{"formula": "trigonal NbMo3Se7Te", "sg": "P3m1, trigonal", "xc": "HSE06+D3(BJ)", "average DOS within approximately ±0.4 eV of the Fermi level [states/eV per atom]": 0.190}
{"formula": "trigonal GeGa4Se7", "sg": "P-3m1, trigonal", "xc": "DFT (LDA)", "average DOS within approximately ±0.4 eV of the Fermi level [states/eV per atom]": 0.249}
{"formula": "orthorhombic SrCd6ZnAg3", "sg": "Amm2, orthorhombic", "case": "6 GPa", "xc": "r2SCAN+D3(BJ)-ATM", "average DOS within approximately ±0.4 eV of the Fermi level [states/eV per atom]": 0.360}
{"formula": "Mn6S3SeTe2", "sg": "Cm", "case": "on the lattice of Zn6S3SeTe2", "xc": "DFT (PBEsol)", "remark": "doubtful: the cells may differ in a second way, such as a distortion that only some of them made, so their differences needn't come from the stated change", "average DOS within approximately ±0.4 eV of the Fermi level [states/eV per atom]": 0.722, "spin polarisation of the electronic states near the Fermi level [%]": -23.79, "maximum local spin moment [μ_B]": 3.869}
{"formula": "trigonal W5Se6Te4", "sg": "P-3m1, trigonal", "case": "at the lattice parameters of Pt5Se6Te4", "xc": "hybrid DFT (HSE06)", "average DOS within approximately ±0.4 eV of the Fermi level [states/eV per atom]": 0.574}
{"formula": "Fe2Ni2OsIr7", "sg": "Cmm2", "xc": "DFT (PBEsol)", "average DOS within approximately ±0.4 eV of the Fermi level [states/eV per atom]": 1.109, "spin polarisation of the electronic states near the Fermi level [%]": 0.43, "maximum local spin moment [μ_B]": 2.455}
{"formula": "tetragonal BaSrCo4P8", "sg": "P4/mmm, tetragonal", "case": "(001) plane strained biaxially by +2%", "xc": "DFT (LDA)", "average DOS within approximately ±0.4 eV of the Fermi level [states/eV per atom]": 0.545, "direction-averaged in-plane stress σ_ip (positive for tension) [GPa]": 4.523}
{"formula": "trigonal NbSn3S3Se5", "sg": "P3m1, trigonal", "case": "1 GPa", "xc": "r2SCAN+D3(BJ)", "average DOS within approximately ±0.4 eV of the Fermi level [states/eV per atom]": 0.364}
{"formula": "monoclinic W5Mo7", "sg": "P2/m, monoclinic", "case": "(001) plane strained biaxially by +2%", "xc": "DFT (r2SCAN)", "average DOS within approximately ±0.4 eV of the Fermi level [states/eV per atom]": 0.510, "E_strained − E_unstrained [meV/atom]": 18.85, "direction-averaged in-plane stress σ_ip (positive for tension) [GPa]": 9.631}
{"formula": "monoclinic neptunium disilicide", "sg": "C2/c, monoclinic", "case": "(001) plane strained biaxially by +1.5%", "xc": "DFT (LDA)", "average DOS within approximately ±0.4 eV of the Fermi level [states/eV per atom]": 1.963}
{"formula": "trigonal V2Re2Se5Te3", "sg": "P3m1, trigonal", "xc": "r2SCAN+D3(BJ)", "average DOS within approximately ±0.4 eV of the Fermi level [states/eV per atom]": 0.523, "spin polarisation of the electronic states near the Fermi level [%]": 32.15}
{"formula": "orthorhombic PdFeOTe", "sg": "Pmmn, orthorhombic", "case": "parallel spin alignment", "xc": "optB86b-vdW", "average DOS within approximately ±0.4 eV of the Fermi level [states/eV per atom]": 0.779, "spin polarisation of the electronic states near the Fermi level [%]": -35.13, "maximum local spin moment [μ_B]": 2.858}
{"formula": "orthorhombic Mn3Pt4Ni", "sg": "Cmmm, orthorhombic", "case": "under uniaxial strain of +2.4% in the [100] direction", "xc": "DFT (PBEsol)", "average DOS within approximately ±0.4 eV of the Fermi level [states/eV per atom]": 0.891, "maximum local spin moment [μ_B]": 3.493, "E_strained − E_unstrained [meV/atom]": 4.748, "tension-positive uniaxial stress [GPa]": 4.784}
{"formula": "orthorhombic TaNb3Ni8Cu4", "sg": "Fmm2, orthorhombic", "case": "5 GPa", "xc": "DFT (PBEsol)", "average DOS within approximately ±0.4 eV of the Fermi level [states/eV per atom]": 0.606}
{"formula": "tetragonal Ta2Ir5RuGe4", "sg": "I4/mmm, tetragonal", "xc": "DFT (LDA)", "average DOS within approximately ±0.4 eV of the Fermi level [states/eV per atom]": 0.457}
{"formula": "rhombohedral AgCu8In3", "sg": "R3m, rhombohedral", "xc": "DFT (r2SCAN)", "average DOS within approximately ±0.4 eV of the Fermi level [states/eV per atom]": 0.358}